[r²SCAN+rVV10] Ca3Rh (Cmcm): volume per atom = 29.6 Å3/atom
[r²SCAN+U] GdxDy1−xVO3 (x = 0.75) (No. 62), random solid solution: volume per atom = 11.4 Å3/atom
[DFT (r2SCAN)] NbxHf1−xB2 (x = 0.75) (No. 191), random solid solution: volume per atom = 9.4 Å3/atom
[DFT (r2SCAN)] BaxCa1−xO (x = 0.246) (No. 225), random solid solution: volume per atom = 15.7 Å3/atom